Simulation summary

- Co2NiAl (R3m), (11-20) slab, 6.4 Å film: GGA-PBEsol density of states within about 0.2 eV of the Fermi energy 1.105 states/eV per atom, spin polarization ratio near the Fermi energy -49.28 %, maximum site-projected spin moment 1.847 μ_B
- La2AlSi (Pmc2_1), (010) slab, 6.1 Å film: GGA-PBEsol density of states within about 0.2 eV of the Fermi energy 1.175 states/eV per atom
- Sc5Ru4In (P4/mmm), (101) surface, 9.4 Å film: r²SCAN+rVV10 (remark: doubtful) density of states within about 0.2 eV of the Fermi energy 0.794 states/eV per atom
- CoSn (P6_3/mmc): DFT-LDA density of states within about 0.2 eV of the Fermi energy 1.012 states/eV per atom, mean Fermi velocity ⟨vF⟩ 2.985 10⁵ m/s
- TaSnS4 (P21/m), sheet, 1 layer: HSE06+D3(BJ) (remark: doubtful) density of states within about 0.2 eV of the Fermi energy 0.169 states/eV per atom
- La2AuGe (P4/mmm): BLYP density of states within about 0.2 eV of the Fermi energy 1.020 states/eV per atom, mean Fermi velocity ⟨vF⟩ 3.108 10⁵ m/s
- Mo8Cr (I4/mmm), (110) slab, 13.1 Å film: MS1 density of states within about 0.2 eV of the Fermi energy 0.728 states/eV per atom
- TaAs (P6_3/mmc), (10-10) slab, 8.7 Å film: GGA-PBEsol density of states within about 0.2 eV of the Fermi energy 0.661 states/eV per atom